| Formula | Symmetry | Method | ΔE$_{f}$ [eV/atom] |
|---|---|---|---|
| YbAuAs | P63/mmc | r²SCAN | -0.97 |